Calculated properties

With r2SCAN+U and HSE06, we obtain for manganese orthotitanate (P4_322) a frequency of the strongest IR mode of 281 cm⁻¹, an integrated intensity of the strongest infrared absorption band of 1550 km/mol, a sum of infrared (IR) band intensities of 7043 km/mol and a largest ω_LO among the polar modes of 704 cm⁻¹.

With r2SCAN+U, we obtain for Mg6NiO8 (Fm-3m) a frequency of the strongest IR mode of 456 cm⁻¹, an integrated intensity of the strongest infrared absorption band of 4258 km/mol, a sum of infrared (IR) band intensities of 7571 km/mol and a largest ω_LO among the polar modes of 688 cm⁻¹.